First-principles data

## amorphous InGaZnO_x (In/Ga/Zn molar ratio 1/4/1), O atom (bonded to 1 In and 2 Ga; 3.42 Å from the defect) at an O vacancy (charge +2; the missing O was bonded to 1 In and 2 Ga; nearest metals Ga at 2.4 Å, In at 2.5 Å, Ga at 2.9 Å, Ga at 2.9 Å and Ga at 3.3 Å)
DFT (r2SCAN) results
remark: not checked against measurements; a learned potential made the glass; without the cell's charged background, about 0.2 eV higher per unit of positive charge; with the core hole its sign may differ
O 1s binding energy shift without final-state effects, relative to the O average in the defect-free film: 0.19 eV
initial-state oxygen 1s core-electron binding energy minus that of the same atom without the defect: 0.47 eV

## an interstitial O2 molecule in amorphous In-Zn oxide (In:Zn = 5:1), at a site beside a void where it rests at charge 0 as a triplet O2 molecule, with O bonded to In at 2.37 Å, In at 2.44 Å, and O bonded to no metal, Fermi level at the conduction band minimum, against O2 gas
DD-PBE0 results
remark: a learned potential made the glass; not checked against measurements, and a related check on crystals missed; without dispersion; one site in one model; includes a lasting rearrangement of the glass
defect formation energy, q = -1: 0.55 eV

## amorphous InGaZnO₄ quenched at 270 K/ps, 12 O atoms (those within 4 Å of the defect) at an O vacancy holding one H (charge -1; as H on metal; the missing O was bonded to 2 In and 2 Zn; nearest metals Zn at 1.8 Å, In at 2.1 Å, Zn at 2.1 Å, In at 2.4 Å and Ga at 3.3 Å)
DFT (r2SCAN) results
remark: not checked against measurements; a learned potential made the glass; it may ionize in a larger cell; metals trap two of the electrons, and in HSE06 such forms are almost never as stable as charge +1; without the cell's charged background, about 0.2 eV higher per unit of positive charge
initial-state ⟨EB(defect) − EB(no defect)⟩ for the O 1s level of the same atoms: -0.02 eV

## H-covered Ge(111), reaction SnCl4(g) + H* → SnCl3* + HCl(g) (exchange with a surface group; the two bonds swap partners) at a surface Ge atom, 1.25 nm² cell
r2SCAN+rVV10 results
remark: not checked against measurements; a lower path may exist
activation barrier from the adsorbed state: 1.49 eV
transition state energy with respect to the isolated reactants: 1.16 eV
activation energy of the reverse reaction starting from the adsorbed products: 1.86 eV
overall reaction barrier, maximum energy rise from any state to a subsequent state, including product desorption: 1.49 eV

## AlClI₂(ads) → AlI₂(ads) + Cl(ads) on CoAl(110) with mixed Al/Co termination
harmonic transition-state theory on optB88-vdW//rev-vdW-DF2 results
remark: the same calculation in rev-vdW-DF2 missed its lab check on barriers; an adsorbate has partly split
log10 k_fwd (s⁻¹) at 200 °C: 2.9
log10 k_fwd (s⁻¹) at 300 °C: 4.7
log10 k_fwd (s⁻¹) at 400 °C: 5.9

## bare W(110), reaction HfCp(NMe2)3 → C11H22HfN3* + H* (by C-H scission; HfCp(NMe2)3 = (cyclopentadienyl)tris(dimethylamido)hafnium) at a full inhibitor layer of methanethiol (bound by MeSH → CH3S* + ½ H2; 8.1 per nm²), 1.48 nm² cell, gas at 10 Pa
transition-state theory on rev-vdW-DF2//r2SCAN+rVV10 results
remark: not checked against measurements; a product has no bond to the surface, and might desorb; with estimated vibrations
log10 of the backward rate constant (s⁻¹) at 250 °C: -3.5

## gas-phase dissociative electron attachment e⁻ + SnMe2F2 → SnMe2F + F⁻
B2GP-PLYP-D3(BJ)//ωB97X-D3(BJ) results
remark: not checked against measurements
thermochemical threshold Eth(0 K): 1.81 eV

## reaction Ni(acac)2* → Ni(CH3C(O)CC(CH3)O)(acac)* + H* on Al/Ni-terminated NiAl(110) precovered with 12.2 Al per nm², 1.64 nm² cell, acac: acetylacetonate
harmonic transition-state theory on RPBE//rev-vdW-DF2 results
remark: an adsorbed state may be short-lived; may be too fast, as any rise to the separated fragments isn't counted
log10 k_fwd (s⁻¹) at 200 °C: -0.5
log10 k_fwd (s⁻¹) at 300 °C: 2.0
log10 k_fwd (s⁻¹) at 400 °C: 3.7

## solid Co(C6H10)(C5H5) (C6H10 has SMILES C=C(C)C(=C)C), 4 formula units per primitive cell of the P21/c molecular crystal
r2SCAN-D4//rev-vdW-DF2 results
remark: the same calculation in rev-vdW-DF2 missed its lab check on differences between like compounds; melting and decomposition are ignored; this method overstates metal-organics' vapor pressures, on average over tenfold; a very soft mode may overstate the entropy and pressure
log10(p_vap/Pa) at 0 °C: 1.2
log10(p_vap/Pa) at 25 °C: 2.4
log10(p_vap/Pa) at 50 °C: 3.4
log10(p_vap/Pa) at 100 °C: 5.0
solid–vapour equilibrium temperature at 1 Torr: 293 K

## short-circuited metal-insulator-metal stack (metal: Al(111), insulator: wurtzite Al₀.₆₇Sc₀.₃₃N(0001)), 8 cation planes thick, ordered alloy with zigzag chains of the rarer cation, fcc Al strained to fit the film, abrupt single-domain model, with 1/3 N removed and 1/3 O added for each outermost cation at its top interface, polarized toward the top interface
r2SCAN+rVV10 results
remark: not checked against measurements; an electrode reconstructed
zero-field out-of-plane polarisation of the structure at the film centre, referenced to the layered hexagonal structure: 103.9 μC cm⁻²
D (mid-film): 102.5 μC cm⁻²
out-of-plane strain at the film centre with respect to bulk constrained to the same in-plane lattice: -0.2 %

## bare (100) face of TiN, reaction Ru(dmbd)(CO)3 → Ru(dmbd)(CO)2* + CO* (Ru(dmbd)(CO)3 = tricarbonyl(2,3-dimethylbutadiene)ruthenium) at a full inhibitor layer of ethanol (bound by EtOH → C2H5O* + ½ H2; 6.7 per nm²), supercell area of 1.78 nm²
r2SCAN+rVV10 results
remark: not checked against measurements; an unconfirmed saddle
TS energy relative to separated reactants: 1.57 eV
Ea from the adsorbed state: 2.01 eV
ETS(inhibited) − ETS(uninhibited), each at its best site: 2.56 eV

## hexagonal La2O3 [P-3m1], interstitial Au
r2SCAN with HSE06 band edges results
remark: a lower state may be missing
zero-phonon line energy E_ZPL for capture of an electron by the defect with charge +3: 3.63 eV
relaxation energy for electron capture in charge state +3: 1.38 eV
mean phonon energy of the q → q − 1 electron-capture transition with q = +3: 63 meV
classical barrier for electron capture by multiphonon emission at a center of charge +3: 0.92 eV
emission linewidth at 300 K for electron capture by the +3 charge state: 0.76 eV

## O at the coherent Rh(111)/Ru(0001) interface, one solute atom per 0.75 nm², with Ru strained -0.6% and -0.6% to fit a 1:1 surface-cell match at 0° rotation
DFT-PBEsol results
remark: not checked against measurements; an idealized interface, with no sites tried inside the Ru
segregation energy at the most stable site, relative to an interstitial site in bulk Rh (negative = favorable segregation): -0.20 eV

## zinc-blende SiGe, Rh on the Si site, an ordered alloy, charge +1, atom: Ge with 1 Rh at 2.39 Å and 3 Si at 2.42 Å, 2.4 Å from the defect
r2SCAN ΔSCF results
remark: such values missed their lab check; one k-point can split like atoms by about 0.3 eV
Ge 2p initial-state CLS vs. defect-free bulk: 0.29 eV

## amorphous SiO₂ with an areal OH density of 4.1 groups/nm², reaction O-SiCl3* + H2O → O-SiCl2(OH)* + HCl (co-reactant's ligand exchange; following O-H* + SiCl4 → O-SiCl3* + HCl; the grafted Si is bonded to one O of the surface), surface supercell of 1.45 nm²
HSE06-D3(BJ)//r2SCAN+rVV10 results
remark: r2SCAN+rVV10 missed its lab check on barriers; a higher saddle may lie on the way; one patch of a glass that a learned potential made
activation barrier from the adsorbed state: 0.86 eV
transition state energy with respect to the isolated reactants: 0.34 eV
activation energy of the reverse reaction starting from the adsorbed products: 0.69 eV

## amorphous InGaZnO_x (In/Ga/Zn molar ratio 1/2/1), O atom (bonded to 2 Ga and 1 Zn; 3.23 Å from the defect) at interstitial H (charge +1; as a hydroxyl; nearest metals In at 2.7 Å, Ga at 2.9 Å, In at 2.9 Å, Ga at 3.2 Å and Ga at 3.3 Å)
DFT (r2SCAN) results
remark: not checked against measurements; a learned potential made the glass; includes a lasting rearrangement of the glass; without the cell's charged background, about 0.2 eV higher per unit of positive charge; with the core hole its sign may differ
O 1s binding energy shift without final-state effects, relative to the O average in the defect-free film: 0.35 eV
initial-state oxygen 1s core-electron binding energy minus that of the same atom without the defect: -0.01 eV